We ran rev-vdW-DF2 on TiSn4S8Se2 (P3m1) and found that its volume is 22.9 Å³/atom.